Simulation summary

Compound, Case, Functional, Remark, q_IAO(Si) in the ground state [e]
SiO2 on 4H-SiC(1-100), Si atom (bonded to 4 O at 1.58 to 1.80 Å; 2.6 Å from the defect's centre; 3.8 Å into the amorphous SiO2 from the interface) at an O vacancy (charge +2; 5.4 Å into the amorphous SiO2 from the interface) in a stack, HSE, one small model of the interface, 1.84